Q: What does r²SCAN+rVV10 give for Zr6CN in P312?
A: The density of states N(E) averaged over approximately E_F ± 0.4 eV is 0.741 states/eV per atom.

Q: What does DFT (PBEsol) give for tetragonal LaFeGe3 in I4mm?
A: The density of states N(E) averaged over approximately E_F ± 0.4 eV is 0.505 states/eV per atom.

Q: What does HSE06 hybrid DFT give for hexagonal TaZn3 in P-6m2?
A: The density of states N(E) averaged over approximately E_F ± 0.4 eV is 0.400 states/eV per atom.

Q: What does r2SCAN meta-GGA give for hexagonal ScBi in P6_3/mmc?
A: The density of states N(E) averaged over approximately E_F ± 0.4 eV is 0.224 states/eV per atom.

Q: What does HISS give for monoclinic CoAgCu4 in C2/m ((2+2) SL)?
A: The density of states N(E) averaged over approximately E_F ± 0.4 eV is 0.241 states/eV per atom, the spin polarization ratio near the Fermi energy is -5.87 % and the highest spin magnetic moment among all atomic sites is 1.935 Bohr magnetons.

Task: estimate the DFT (PBEsol) result for monoclinic Cr2TiTe2Se2 in P2_1/m ((2+2) SL).
Answer: density of states N(E) averaged over approximately E_F ± 0.4 eV 0.624 states/eV per atom, spin polarization ratio near the Fermi energy 29.78 % and highest spin magnetic moment among all atomic sites 3.033 Bohr magnetons

Q: What does HSE06 hybrid DFT give for monoclinic CuPtAl3 in P2/c ((2+2) SL) (remark: doubtful: the k-mesh, or the interpolation on it, may be too coarse)?
A: The density of states N(E) averaged over approximately E_F ± 0.4 eV is 0.140 states/eV per atom.

Task: estimate the optB88-vdW result for triclinic Ag2SnAsSe2S2 in P1 ((2+2) SL) (remark: doubtful: the cells may differ in a second way, such as a distortion that only some of them made, so their differences needn't come from the stated change).
Answer: density of states N(E) averaged over approximately E_F ± 0.4 eV 0.359 states/eV per atom

Task: estimate the DFT-LDA result for Pt2Ag5Au5 in Pmma (2 + 2 superlattice).
Answer: density of states N(E) averaged over approximately E_F ± 0.4 eV 0.383 states/eV per atom

Task: estimate the r2SCAN meta-GGA result for monoclinic BaNiPdGa in P2/m ((1+1) SL).
Answer: density of states N(E) averaged over approximately E_F ± 0.4 eV 0.526 states/eV per atom

Task: estimate the HISS result for tetragonal Hf2Zr2MnFe3 in P4/mmm ((4+4) SL) (remark: doubtful: the cell isn't fully relaxed).
Answer: density of states N(E) averaged over approximately E_F ± 0.4 eV 0.650 states/eV per atom, spin polarization ratio near the Fermi energy -27.07 % and highest spin magnetic moment among all atomic sites 4.388 Bohr magnetons

Task: estimate the r2SCAN meta-GGA result for monoclinic VWO4 in P2_1/m ((4+4) SL) (remark: doubtful: the cells may differ in a second way, such as a distortion that only some of them made, so their differences needn't come from the stated change).
Answer: density of states N(E) averaged over approximately E_F ± 0.4 eV 0.315 states/eV per atom